DFT results

Q: What does r²SCAN + SOC give for p-type conduction in BaCd2Ge2 [I4/mmm] (remark: The undoped crystal's own electrons and holes change the coefficient by 10 μV/K or more up to 10²¹ per cm³ at 300 K, up to 10²¹ at 600 K and up to 10²¹ at 900 K, and the second set's often at heavier doping and lower temperature too. Those values, of which some even have their sign reversed, hang on the overlap, and on giving electrons and holes the same relaxation time. r2SCAN can close a real gap)?
A: The Seebeck coefficient at 600 K (doping 1e+18 per cm³) is -2 μV/K, the Seebeck coefficient at 600 K (doping 1e+19 per cm³) is -1 μV/K, the Seebeck coefficient at 600 K (doping 1e+20 per cm³) is 1 μV/K and the Seebeck coefficient at 600 K (doping 1e+21 per cm³) is 10 μV/K.